We ran r²SCAN with semicore states on a Zn atom (bonded to 4 O at 1.98 to 2.09 Å) in underdense amorphous InGaZnO4 of density 5.24 g/cm³ (defect-free, melt-quenched sample 2) (remark: such values missed their lab check; a learned potential made the glass) and found that its nuclear quadrupole coupling constant C_Q of ⁶⁷Zn is 19.3 MHz.
When a Zn atom (bonded to 4 O; 3.66 Å from the defect) at interstitial H (charge +1; as a hydroxyl; nearest metals Zn at 2.3 Å, In at 2.5 Å, Zn at 2.6 Å, In at 2.7 Å and Zn at 3.2 Å) in amorphous In-Ga-Zn oxide (In:Ga:Zn = 1:1:2) is calculated with r2SCAN meta-GGA (remark: such values missed their lab check; a learned potential made the glass), the nuclear quadrupole coupling constant C_Q of ⁶⁷Zn is 31.2 MHz and the asymmetry parameter η of the electric field gradient tensor is 0.75.